Computed values

- Ta5Ga2Sn (space group I4/mcm): r²SCAN shear modulus G 99.9 GPa, modulus of elasticity 256 GPa, ν 0.28, calculated density 13.9 g/cm³, B 195 GPa, universal anisotropy index (5G_V/G_R + K_V/K_R − 6) 0.12
- Ba2PdCrO6 (space group P-3m1): r2SCAN shifted to the HSE06 gap long-wavelength index of refraction 2.21, high-frequency relative permittivity 4.88, refractive index at a wavelength of 589 nm 2.31, zero-frequency electronic birefringence Δn(0) 0.361, birefringence value (Δn) at λ = 589 nm 0.428, direct absorption edge (α = 1 μm⁻¹) 2.55 eV